DFT results

Lu<sub>4</sub>O<sub>14</sub>ScTa<sub>2</sub>Y (C2/m) was studied in SevenNet-l3i5 (machine-learned potential), where its Hill shear modulus equals 86.00 GPa, its VRH-averaged elastic modulus E equals 220.4 GPa, its frequency of the highest optical mode at Γ in the computed cell equals 871.6 cm^-1, its Poisson's ratio (Voigt–Reuss–Hill average) equals 0.282, its polycrystalline P-wave velocity equals 5.794 km s⁻¹ and its isotropic aggregate V<sub>S</sub> equals 3.194 km s⁻¹. Fe2Zn2Ge (P-3m1) was studied in PET-OMat-S (machine-learned potential), where its Hill shear modulus equals 35.06 GPa, its VRH-averaged elastic modulus E equals 94.57 GPa, its C11 equals 179.0 GPa, its C12 equals 110.0 GPa, its C13 equals 44.18 GPa and its C33 equals 189.2 GPa. Within MACE-MPA-0 (machine-learned potential), HfNbMo3 (R3m) is found to have a Hill shear modulus of 76.77 GPa, a VRH-averaged elastic modulus E of 208.4 GPa, a C11 of 335.9 GPa, a C12 of 186.3 GPa, a C13 of 202.9 GPa and a C33 of 339.1 GPa. BiCaMgPSr (Cmc2<sub>1</sub>) was studied in PET-MAD-S 1.6 (machine-learned potential), where its Hill shear modulus equals 23.88 GPa, its VRH-averaged elastic modulus E equals 58.98 GPa, its frequency of the highest optical mode at Γ in the computed cell equals 299.6 cm^-1, its Poisson's ratio (Voigt–Reuss–Hill average) equals 0.235, its polycrystalline P-wave velocity equals 3.941 km s⁻¹ and its isotropic aggregate V<sub>S</sub> equals 2.320 km s⁻¹. Ag<sub>2</sub>AuBaPt (I4mm) was studied in MACE-MPA-0 (machine-learned potential), where its Hill shear modulus equals 18.42 GPa, its VRH-averaged elastic modulus E equals 50.04 GPa, its C11 equals 76.50 GPa, its C12 equals 39.57 GPa, its C13 equals 53.50 GPa and its C33 equals 95.15 GPa. AlGaS<sub>4</sub>Sr (P4/nbm) was studied in PET-OMat-S (machine-learned potential), where its Hill shear modulus equals 20.12 GPa, its VRH-averaged elastic modulus E equals 50.33 GPa, its C11 equals 54.02 GPa, its C12 equals 20.35 GPa, its C13 equals 14.57 GPa and its C33 equals 104.6 GPa. Within r²SCAN, CsAgLi2Sn2S4 (Cm) is found to have a Hill shear modulus of 5.42 GPa, a VRH-averaged elastic modulus E of 13.71 GPa, a Poisson's ratio (Voigt–Reuss–Hill average) of 0.264, a polycrystalline P-wave velocity of 2.211 km s⁻¹ and an isotropic aggregate V<sub>S</sub> of 1.251 km s⁻¹. Within PET-OMAD-S (machine-learned potential), N<sub>3</sub>NbTi<sub>2</sub> (I4/mmm) is found to have a Hill shear modulus of 145.6 GPa, a VRH-averaged elastic modulus E of 367.7 GPa, a C11 of 443.8 GPa, a C12 of 231.9 GPa, a C13 of 99.27 GPa and a C33 of 581.2 GPa. Hf<sub>3</sub>Ir<sub>2</sub>Mo (Cmmm) was studied in PET-MAD-S 1.6 (machine-learned potential), where its Hill shear modulus equals 74.29 GPa, its VRH-averaged elastic modulus E equals 196.1 GPa, its Poisson's ratio (Voigt–Reuss–Hill average) equals 0.320, its polycrystalline P-wave velocity equals 4.179 km s⁻¹, its isotropic aggregate V<sub>S</sub> equals 2.152 km s⁻¹ and its Θ<sub>D</sub> (elastic) equals 276.2 K. Ca<sub>2</sub>PdSn (P4/mmm) was studied in PET-OMAD-S (machine-learned potential), where its Hill shear modulus equals 25.02 GPa, its VRH-averaged elastic modulus E equals 63.80 GPa, its C11 equals 74.65 GPa, its C12 equals 23.73 GPa, its C13 equals 38.27 GPa and its C33 equals 79.05 GPa. Ru2PtNi (Cmmm) was studied in MACE-MPA-0 (machine-learned potential), where its Hill shear modulus equals 134.3 GPa, its VRH-averaged elastic modulus E equals 347.4 GPa, its Poisson's ratio (Voigt–Reuss–Hill average) equals 0.293, its polycrystalline P-wave velocity equals 5.768 km s⁻¹, its isotropic aggregate V<sub>S</sub> equals 3.120 km s⁻¹ and its Θ<sub>D</sub> (elastic) equals 433.1 K. S<sub>2</sub>Sc<sub>2</sub>Se (Immm) was studied in rev-vdW-DF2, where its Hill shear modulus equals 37.33 GPa, its VRH-averaged elastic modulus E equals 92.33 GPa, its Poisson's ratio (Voigt–Reuss–Hill average) equals 0.237, its polycrystalline P-wave velocity equals 5.588 km s⁻¹ and its isotropic aggregate V<sub>S</sub> equals 3.283 km s⁻¹. Within MACE-MPA-0 (machine-learned potential), AlCuPt<sub>2</sub> (Pmmm) is found to have a Hill shear modulus of 70.70 GPa, a VRH-averaged elastic modulus E of 190.4 GPa, a Poisson's ratio (Voigt–Reuss–Hill average) of 0.346, a polycrystalline P-wave velocity of 4.607 km s⁻¹, an isotropic aggregate V<sub>S</sub> of 2.234 km s⁻¹ and a Θ<sub>D</sub> (elastic) of 309.5 K. Within PET-MAD-S 1.6 (machine-learned potential), HfMo<sub>5</sub> (P4/mmm) is found to have a Hill shear modulus of 95.23 GPa, a VRH-averaged elastic modulus E of 241.6 GPa, a C11 of 326.4 GPa, a C12 of 107.3 GPa, a C13 of 101.0 GPa and a C33 of 295.4 GPa. Co<sub>2</sub>NiPt<sub>3</sub>Sc<sub>6</sub> (I4mm) was studied in r²SCAN (remark: doubtful), where its Hill shear modulus equals 59.02 GPa, its VRH-averaged elastic modulus E equals 153.3 GPa, its frequency of the highest optical mode at Γ in the computed cell equals 290.1 cm^-1, its energy relative to the composition-weighted average of Sc<sub>3</sub>CoNi<sub>2</sub> and Sc<sub>3</sub>CoPt<sub>2</sub> in their P4/mmm forms equals -5.211 meV per atom, its Poisson's ratio (Voigt–Reuss–Hill average) equals 0.299 and its polycrystalline P-wave velocity equals 4.915 km s⁻¹. Within r²SCAN, wurtzite MgSe (P63mc) is found to have a Hill shear modulus of 17.61 GPa, a VRH-averaged elastic modulus E of 47.33 GPa, a total energy per atom referenced to the zinc-blende (B3) structure of -5.18 meV per atom, a Poisson's ratio (Voigt–Reuss–Hill average) of 0.344 and a polycrystalline P-wave velocity of 4.752 km s⁻¹.